{"formula": "C₂H₅* dissociation into CH₃* and CH₂* on Mo(110)", "xc": "RPBE//rev-vdW-DF2", "intrinsic activation energy of the surface step, from the adsorbed reactant [eV]": 1.26}
{"formula": "reaction cyclo[C(CH2CH3)CH(O)CHCHCHCH]* → PhEt* + O* on Ru(10-15)", "case": "PhEt: ethylbenzene", "xc": "rev-vdW-DF2", "remark": "this method missed its lab check", "intrinsic activation energy of the surface step, from the adsorbed reactant [eV]": 0.18}